First-principles data

| formula | space group | system | theory | first inflection of the O K edge with a whole hole [eV] | first peak of the O K edge with a whole hole [eV] | cross-section at the first peak of the O K edge with a whole hole [Mb] | tallest peak of the O K edge with a whole hole [eV] |
|---|---|---|---|---|---|---|---|
| Rb2PO3 | C2/m | element: O, hole: whole | r2SCAN, with a whole hole | 533.7 | 534.2 | 1.526 | 534.2 |
| Ge3Sb2O9 | P63/m | element: O, hole: whole | r2SCAN, with a whole hole | 532.4 | 534.1 | 1.248 | 534.1 |
| alpha-Bi2O3 | - | element: O, hole: whole | r2SCAN, with a whole hole | 530.7 | 532.6 | 1.200 | 532.6 |